Computed values

Ca2YNi4Ga2 (C2/m, #12) by DFT (r2SCAN) => C46 11.5 GPa
Ca2AgGa2 (C2/m) by DFT (r2SCAN) => C44 28.0 GPa, C55 20.7 GPa, C66 28.6 GPa, C15 0.5 GPa, C25 4.5 GPa, C35 0.1 GPa